compound & system & theory & remark & maximum cross-section σ_max of the 1st of 3 O K-edge absorption peaks [Mb] & peak absorption cross section at the oxygen K edge (2nd peak out of 3) [Mb] & σ_abs at the 3rd of 3 O K-edge peaks [Mb] \\
\hline
a-InGaZnO₄ obtained at a quenching rate of 270 K ps⁻¹ & O atom (neighbours Zn at 1.84 Å (which has 3 O), Zn at 1.94 Å (5 O), In at 2.03 Å (6 O)), no defects, quench #3, broadening = 1 eV, energy calibrated to expt. ZnO peak & r²SCAN with half a core hole & not checked against measurements; a learned potential made the glass & 0.95 & 0.78 & 0.97 \\